First-principles data

Within PBEsol, from the Fermi surface, Cs2Pd3Bi3 (space group P-6m2) is found to have a ⟨ω_p⟩ of 2.42 eV. Within r2SCAN, of the electrons alone, at long wavelengths, monoclinic O4SbSm (space group #14) is found to have a refractive index (RI) of 2.026 and a birefringence Δn of 0.057. tetragonal ClCsF (space group #139) was studied in HSE06 hybrid DFT, where its theoretical band gap E_g equals 4.8 eV. Within derived from a calculation of effective masses (r2SCAN on HSE06+D3's structure, without spin-orbit coupling), InGaS3 (space group Cmc21) is found to have a m_h* (lightest in-plane direction, r2SCAN) of 1.01 m_0 and a r2SCAN in-plane hole effective mass anisotropy ratio (max/min) of 2.5. Within HSE06 hybrid DFT, RbCaSb (space group P4/nmm) is found to have a cell volume per atom of 41 Å3/atom. orthorhombic AuSTl (space group #63) was studied in vdW-DF-cx, where its cell volume per atom equals 26 Å3/atom. Within r2SCAN+rVV10, tetragonal I4PdTl2 (space group #123) is found to have a volumetric mass density of 6.14 g/cm³, an E_compound − E_competing phases of 34 meV atom⁻¹ and a cohesive energy of the solid of 2.63 eV per atom. monoclinic Cr2F15Li9 (space group #8) was studied in derived from harmonic phonons (r2SCAN+U, with PBEsol+U's Born charges), where its C_V/V (r2SCAN+U, harmonic, T = 298 K) equals 3.51 MJ/(m³·K). Within r2SCAN meta-GGA, rhombohedral P2PaS6 (space group #148) (remark: the magnetic order is undecided) is found to have a net magnetic moment μ of 0.1 μB per atom. trigonal Ge4LaNa (space group #164) was studied in r2SCAN meta-GGA, where its ΔE_f equals -0.4 eV per atom. Within r2SCAN meta-GGA, cubic Eu3LaPd4 (space group #229) is found to have a mean linear thermal expansion coefficient at 300 K within the full quasi-harmonic approximation (r2SCAN) of 18.8 ppm/°C and a fraction of the positive contribution to thermal expansion canceled by modes with negative Grüneisen parameters at 300 K (r2SCAN) of 3 %. monoclinic F6I3Ta (space group #5) was studied in r2SCAN+D4, where its net magnetic moment μ equals 0.0 μB per atom. hexagonal AsTl2 (space group #189) was studied in DFT (PBEsol), where its cell volume per atom equals 27 Å3/atom. tetragonal Cl4SrZn (space group #88) was studied in r2SCAN+rVV10, where its cell volume per atom equals 25 Å3/atom. cubic BrClTl2 (space group #225) was studied in r2SCAN+rVV10, where its theoretical band gap E_g equals 2.2 eV. trigonal H6K2LiRh (space group #164) was studied in r2SCAN+rVV10, where its highest value of the Brillouin figure n⁷p²/(ρv) equals 205 10⁻⁹ m² s/kg, its mean refractive index change per unit pressure equals 23.70 10⁻³ per GPa, its largest stress-optical coefficient equals 14.87 per TPa and its maximum M_2 (longitudinal acoustic mode) equals 10.61 10⁻¹⁵ s³/kg.